Computed values

Within GGA-PBEsol, hexagonal TiHfGe2 (P-6m2, No. 187) is found to have a N(E_F) of 0.763 states/eV per atom, a mean Fermi velocity ⟨v_F⟩ of 4.079 10⁵ m/s, a shear modulus (VRH average) of 59.94 GPa, an isotropic Young's modulus in the Voigt–Reuss–Hill (VRH) scheme of 155.3 GPa, a ν (Hill average) of 0.295 and a longitudinal sound speed in the polycrystalline material of 4.794 km s⁻¹.
Within GGA-PBEsol, HfMoN (Pmn21) is found to have a N(E_F) of 0.531 states/eV per atom.
orthorhombic NbTa (Cmmm, No. 65) was studied in PW91, where its N(E_F) equals 1.427 states/eV per atom and its mean Fermi velocity ⟨v_F⟩ equals 5.368 10⁵ m/s.
trigonal CrBr2 (P-3m1, No. 164) was studied in r²SCAN, where its N(E_F) equals 1.476 states/eV per atom, its mean Fermi velocity ⟨v_F⟩ equals 1.379 10⁵ m/s, its spin polarization ratio near the Fermi energy equals 100 % and its largest local spin magnetic moment μ_spin equals 3.538 μB.
Within GGA-PBE, trigonal SnSeTe (P3m1, No. 156) (at a pressure of 2 GPa) is found to have a N(E_F) of 0.483 states/eV per atom and a mean Fermi velocity ⟨v_F⟩ of 6.985 10⁵ m/s.
PbSiGe2 (P3m1) (+0.75% biaxial strain in the (0001) plane) was studied in r²SCAN, where its N(E_F) equals 0.194 states/eV per atom.
Within PBE+D3(BJ), trigonal Cu2CdSnO4 (P-3m1, No. 164) is found to have a N(E_F) of 0.327 states/eV per atom, a spin polarization ratio near the Fermi energy of -65.15 % and a largest local spin magnetic moment μ_spin of 0.196 μB.
Within GGA-PBE, ZrTiSi4 (Amm2) (-0.5% uniaxial strain along [010]) is found to have a N(E_F) of 0.201 states/eV per atom, a total energy per atom referenced to zero strain of 0.268 meV/atom and an axial stress under uniaxial loading (tensile positive) of -0.998 GPa.
rock-salt VC (Fm-3m, No. 225) was studied in r²SCAN, where its N(E_F) equals 0.544 states/eV per atom and its mean Fermi velocity ⟨v_F⟩ equals 4.863 10⁵ m/s.
hexagonal SnSSe (P63mc, No. 186) was studied in MS2, where its N(E_F) equals 0.358 states/eV per atom.
simple cubic Bi (Pm-3m, No. 221) (at a pressure of 0.5 GPa) was studied in r²SCAN, where its N(E_F) equals 0.532 states/eV per atom, its mean Fermi velocity ⟨v_F⟩ equals 17.75 10⁵ m/s, its shear modulus (VRH average) equals 20.45 GPa, its isotropic Young's modulus in the Voigt–Reuss–Hill (VRH) scheme equals 54.43 GPa, its single-crystal elastic constant C11 equals 136.2 GPa and its single-crystal elastic constant C12 equals 12.32 GPa. Measurements on Bi (R-3m) at ambient pressure find a shear modulus of 12 GPa. Measurements on Bi (rhombohedral, R-3m) at ambient pressure find a Young's modulus of 32 GPa.
Within optB88-vdW, orthorhombic Nb3CrN4 (Imm2, No. 44) (at a pressure of 12 GPa) is found to have a N(E_F) of 0.341 states/eV per atom.
tetragonal Sr2RuPbO6 (I4/m, No. 87) was studied in LAK, where its N(E_F) equals 0.189 states/eV per atom, its spin polarization ratio near the Fermi energy equals 17.00 % and its largest local spin magnetic moment μ_spin equals 1.942 μB.
MoN (P63/mmc) (-1% biaxial strain in the (0001) plane) was studied in GGA-PBEsol, where its N(E_F) equals 0.360 states/eV per atom, its total energy per atom referenced to zero strain equals 5.133 meV/atom and its mean in-plane stress σ_∥ (positive = tensile) equals -7.988 GPa.
Tl2HgBiF6 (Fm-3m) was studied in revTPSS, where its N(E_F) equals 0.274 states/eV per atom.
Within GGA-PBEsol, layered LiNiO2 (R-3m) is found to have a N(E_F) of 0.557 states/eV per atom, a spin polarization ratio near the Fermi energy of 100 % and a largest local spin magnetic moment μ_spin of 0.736 μB.
Within WC+SOC, cubic Ag (Fm-3m, No. 225) is found to have a N(E_F) of 0.288 states/eV per atom and a mean Fermi velocity ⟨v_F⟩ of 13.90 10⁵ m/s.
Within PBE+D3(BJ), trigonal SnMoSe2S2 (P3m1, No. 156) is found to have a N(E_F) of 0.256 states/eV per atom.
Within r²SCAN, tetragonal Ca2TiRuO6 (I4/m, No. 87) (in the Sr2TiRuO6 lattice) is found to have a N(E_F) of 0.253 states/eV per atom, a spin polarization ratio near the Fermi energy of -100 % and a largest local spin magnetic moment μ_spin of 1.138 μB.
Within GGA-PBE, Hf3Zr2N5 (C2/m) (-1.6% uniaxial strain along [001]) is found to have a N(E_F) of 0.302 states/eV per atom, a total energy per atom referenced to zero strain of 4.308 meV/atom and an axial stress under uniaxial loading (tensile positive) of -7.498 GPa.
trigonal FeMoPBi (P3m1, No. 156) (shear strain of +1.12% between the [0001] and [1-100] directions) was studied in GGA-PBE, where its N(E_F) equals 1.040 states/eV per atom, its mean Fermi velocity ⟨v_F⟩ equals 2.204 10⁵ m/s, its spin polarization ratio near the Fermi energy equals -46.51 % and its largest local spin magnetic moment μ_spin equals 1.216 μB.
Within WC, tetragonal PtBi4 (P4/nbm, No. 125) (shear strain of +5.4% between the [110] and [001] directions) (remark: doubtful) is found to have a N(E_F) of 0.466 states/eV per atom.
HfN (Fm-3m) (at 9 GPa) was studied in AM05, where its N(E_F) equals 0.289 states/eV per atom and its mean Fermi velocity ⟨v_F⟩ equals 11.41 10⁵ m/s.
hexagonal Ni (P63/mmc, No. 194) (input structure in space group P63/mmc) was studied in GGA-PBEsol, where its N(E_F) equals 1.836 states/eV per atom, its mean Fermi velocity ⟨v_F⟩ equals 2.077 10⁵ m/s, its spin polarization ratio near the Fermi energy equals -80.73 %, its largest local spin magnetic moment μ_spin equals 0.623 μB and its energy relative to fcc equals 12.26 meV/atom. When Ni (fcc, Fm-3m) is measured, the ordered moment is 0.6 μB (for Ni, 0 K, neutron diffraction).
Within LAK, cubic MoW3 (Fm-3m, No. 225) (remark: doubtful: the k-mesh, or the interpolation on it, may be too coarse) is found to have a N(E_F) of 0.453 states/eV per atom and a mean Fermi velocity ⟨v_F⟩ of 5.279 10⁵ m/s.
Within r²SCAN, FeB-type HfSi (Pnma, No. 62) is found to have a N(E_F) of 0.180 states/eV per atom.
orthorhombic Tl2TaNbS5O (Pmmm, No. 47) was studied in PW91 (remark: doubtful), where its N(E_F) equals 0.218 states/eV per atom.
TiCoCu2 (P4mm) was studied in GGA-PBE, where its N(E_F) equals 0.505 states/eV per atom and its mean Fermi velocity ⟨v_F⟩ equals 3.236 10⁵ m/s.
Within WC, orthorhombic PtPdZn2 (Pmmm, No. 47) (ε_biax = -2% in the (001) plane) is found to have a N(E_F) of 0.197 states/eV per atom, a mean Fermi velocity ⟨v_F⟩ of 11.28 10⁵ m/s, a total energy per atom referenced to zero strain of 10.77 meV/atom and a mean in-plane stress σ_∥ (positive = tensile) of -6.052 GPa.
hexagonal CoTe (P63/mmc, No. 194) was studied in GGA-PBE, where its N(E_F) equals 0.804 states/eV per atom and its mean Fermi velocity ⟨v_F⟩ equals 3.614 10⁵ m/s.
Within PBE+SOC, rhombohedral ZnSiPAs (R3m, No. 160) is found to have a N(E_F) of 0.255 states/eV per atom and a mean Fermi velocity ⟨v_F⟩ of 4.464 10⁵ m/s.
cubic NiS (Fm-3m, No. 225) (ε_biax = -0.5% in the (001) plane) was studied in WC (remark: doubtful: the result may have an error that comes from the set-up or the analysis), where its N(E_F) equals 0.634 states/eV per atom.